bcc Mo Σ5 (310)[001] symmetrical tilt grain boundary with Rh impurity (one solute atom per 0.78 nm²) was studied in RPBE (remark: the same calculation in r2SCAN missed its lab check), where its segregation energy at the most stable site, relative to a substitutional site in bulk Mo (negative = favorable segregation) equals -0.81 eV.